crystal  symmetry  system  method  remark  electron effective mass [electron masses]  expt.
PbCd2Se2Te  P3m1  -  WC  -  0.18  -
BiAlTe  Pnma  -  vdW-DF-cx  doubtful  0.14  -
ordered In0.75Al0.25P0.5Sb0.5  Cm  -  r²SCAN  -  0.07  -
delafossite InCuO2  -  +3% shear strain between [1-100] and [11-20]  HLE16  -  0.41  -
CSe2  P42/mnm  -  r²SCAN-L  -  1.40  -
wurtzite MgTe  -  +3.6% shear strain between [1-100] and [11-20]  r²SCAN+rVV10  -  0.19  -
Lu2Ba2O5  Ima2  -0.75% biaxial strain in the (100) plane  r²SCAN  -  0.53  -
Pb2GeSe4  P21/m  -  WC  -  0.26  -
C2H6Zn  P21/c  -  HSE06+D3(BJ)  -  0.77  -
layered NbLiO2  -  -1.5% uniaxial strain along [1-100]  GGA-PBEsol  -  1.45  -
TlTaO4  P2/c  -  r²SCAN  -  0.67  -
MgCN2  R-3m  -3% uniaxial strain along [0001]  GGA-PBEsol  -  0.97  -
C16H11BrO  P21/c  at 1 GPa  rVV10  doubtful  7.09  -
C6H16O4P2  P-1  -  rVV10  -  1.12  -
CI4  Fdd2  -  PBEsol+D3  -  0.55  -
In2O3  C2/m  on the lattice of Sc2O3  r²SCAN  -  0.20  unstrained In2O3 (cubic, Ia-3): electron mass = 0.3 m_e
Sn3Cl2Br4  P-3m1  -  r²SCAN+rVV10  -  0.51  -
Al2Ga2Lu3N7  R3m  -  GGA-PBEsol  -  0.27  -
SnC2N2Se2  P-1  at 1 GPa  r²SCAN+rVV10  -  1.23  -
ordered Sc0.5Ga0.5YN2  Cmmm  -  HLE16  -  0.38  -
YbLiSe2  R-3m  on the lattice of LiYbS2  HSE  -  0.33  -
C3H5ClN2S  P21/c  -  OFR2  doubtful  5.12  -
FeLa2LiO6  R-3  -3% biaxial strain in the (11-20) plane  HSEsol  not the ground state; doubtful  1.43  -
Ga2F3  C2/m  at 8 GPa  GLLB-SC  -  0.59  -
MoW2Se4Te2  P3m1  -0.75% biaxial strain in the (0001) plane  SCAN  -  0.45  -
Ga5InTe3Se3  Cm  +1% biaxial strain in the (001) plane, other dimensions held  r²SCAN+D3(BJ)  -  0.27  -
Sr4CdO5  C2/m  -  GGA-PBEsol  -  0.36  -
CO2  Pbcn  -  LDA  -  0.77  -
WNbNaO6  P-421m  +0.5% biaxial strain in the (001) plane  r²SCAN  doubtful  0.90  -
C6N6O3  P21  at 2 GPa  r²SCAN+D4  -  2.21  -
GaAlZn4O7  P63/mmc  +3% biaxial strain in the (0001) plane  r²SCAN  -  0.24  -
In2CaSe4  P-42m  -  mTASK  -  0.31  -